PdNi7 (R-3m) was studied in PBEsol, where its total magnetic moment per atom equals 0.60 μ_B/atom.

Within PBEsol, neutral rhodium on the germanium site in Mg2RhAl4Ge2 (No. 12) (36-atom supercell) is found to have an average outward breathing displacement of the defect's nearest neighbours of -0.147 Å and a largest displacement magnitude among host-lattice atoms of 0.228 Å.

As substituting for Si (site 4 of 5) in Si4C (C2) (1 in 32) was studied in HSE06, where its calculated largest gap near EF equals 0.899 eV and its calculated energy gap between occupied and unoccupied states equals 0.000 eV. As measured, Si0.8C0.2 (alloy, amorphous) has a band gap of 2.0 eV (film, plasma-deposited from SiH4 and C2H4).

Within HSE06, the (100) HfRhSi surface (No. 62) (12.9 Å thick layer) is found to have a mean density of states in a window of roughly ±0.2 eV centred on EF of 0.310 states/eV per atom.

A neutral niobium-site vacancy in LiAg2NbSe4 (No. 111) (32-atom supercell) was studied in LDA (remark: doubtful), where its total magnetic moment per cell equals 0.087 μ_B and its maximum atom-resolved spin moment equals 0.008 μ_B.

the (100) LiZnPO4 surface (No. 82) (7.1 Å thick layer) was studied in HSE06, where its specific surface energy equals 0.66 J/m².

A sheet of GaTeSiAs (P3m1) (4 layers) was studied in r²SCAN+D3(BJ), where its cleavage energy equals 0.31 J/m².

The (11-20) surface of Ta3VN4 (P-6m2) (7.2 Å film) was studied in PBEsol, where its workfunction equals 4.33 eV.

A bismuth atom occupying a sulfur lattice site (site 3 of 3) in CdS (No. 160) (1/12 substitution) was studied in PET-OMat-S (machine-learned potential), where its energy of substitution equals 2.74 eV.

Within LDA, Na2CdSnBr6 (R3) is found to have a calculated largest gap near EF of 2.021 eV and a calculated energy gap between occupied and unoccupied states of 2.021 eV.

Within r2SCAN, the (100) surface of In4GaAs4Sb (I-4m2) (4.3 Å film) is found to have an electron affinity of 4.00 eV.

Within r2SCAN, TaVRuAl (No. 216) is found to have a lattice parameter along the a axis of 6.221 Å.

A neutral niobium-site vacancy (next to 4 C and 2 N) in Ti3Nb2CN4 (No. 107) (50-atom supercell) was studied in r²SCAN+SOC, where its mean density of states in a window of roughly ±0.4 eV centred on EF equals 0.334 states/eV per atom.

Within r2SCAN, an iridium atom occupying a platinum lattice site in BaMgPt2Zn (No. 119) (1/10 substitution) is found to have a lattice parameter along the a axis of 4.312 Å, a unit-cell parameter c of 11.59 Å, a mean distance between the dopant and its 5 nearest neighbours of 2.624 Å and a change in average atomic volume of -0.375 %.

LiHf2N3 (No. 12) was studied in r2SCAN, where its cell volume per atom equals 11.4 Å^3/atom.

YNiIn (No. 189) was studied in WC (remark: doubtful), where its mean density of states in a window of roughly ±0.2 eV centred on EF equals 0.771 states/eV per atom.

fergusonite LuNbO4 (No. 15) was studied in DD-RSH-CAM, where its calculated largest gap near EF equals 6.442 eV and its calculated energy gap between occupied and unoccupied states equals 6.442 eV.

Within r2SCAN, a sulfur atom occupying a phosphorus lattice site in Ni8In2P (No. 123) (1/4 substitution) is found to have an energy of substitution of 0.80 eV.

Within PBEsol, Co7Pd3 (P-6m2) is found to have a total magnetic moment per cell of 38.78 μ_B and a maximum atom-resolved spin moment of 1.911 μ_B.

CaSr3Ni (No. 42) was studied in optB86b-vdW, where its calculated Eg equals 0.00 eV.

Within PET-OMat-S (machine-learned potential), the (10-10) surface of Co3Zn (R-3m) (5.8 Å film) is found to have a specific surface energy of 1.92 J/m².

Within r²SCAN+SOC, Sr2Au4AlSn3 (P-4m2) is found to have a mean density of states in a window of roughly ±0.4 eV centred on EF of 0.366 states/eV per atom.

A neutral lutetium-site vacancy in Lu2ScAlO6 (No. 12) (40-atom supercell) was studied in PBEsol, where its total magnetic moment per cell equals 2.938 μ_B and its maximum atom-resolved spin moment equals 0.556 μ_B.

Within HSE06, the (10-10) heazlewoodite-type Ni3Se2 surface (10.3 Å thick layer) (remark: doubtful: it includes the strain energy of another functional's geometry) is found to have a specific surface energy of 0.84 J/m².

Nb4W5 (No. 139) was studied in r²SCAN-L, where its mean density of states in a window of roughly ±0.4 eV centred on EF equals 0.657 states/eV per atom.

A beryllium atom occupying a copper lattice site in Cu3Au-type PtCu3 (1/24 substitution) was studied in r2SCAN, where its energy of substitution equals -0.67 eV.

Bi2SeTe2 (No. 12) was studied in r²SCAN+D3(BJ), where its cell volume per atom equals 33.0 Å^3/atom.

Y2Pt4InGa (No. 164) was studied in HISS+SOC, where its calculated Eg equals 0.00 eV.

A vanadium atom occupying a hafnium lattice site in CaY2HfAs4 (No. 10) (1/4 substitution) was studied in r2SCAN, where its lattice parameter along the a axis equals 6.954 Å, its cell parameter along the b axis equals 4.044 Å, its unit-cell parameter c equals 7.047 Å, its mean distance between the dopant and its 6 nearest neighbours equals 2.754 Å and its change in average atomic volume equals -0.469 %.

Within r2SCAN, YTlSSe (No. 186) is found to have a conduction-band effective mass of 0.46 m0.

A beryllium atom occupying an antimony lattice site in tetradymite-type Sb2SeTe2 (1/14 substitution) was studied in r²SCAN+D3(BJ), where its lattice parameter along the a axis equals 4.157 Å, its unit-cell parameter c equals 30.70 Å, its mean distance between the dopant and its 6 nearest neighbours equals 3.115 Å and its change in average atomic volume equals -1.476 %.

Nb5Te4 (No. 87) was studied in PBEsol+SOC, where its mean density of states in a window of roughly ±0.4 eV centred on EF equals 0.619 states/eV per atom.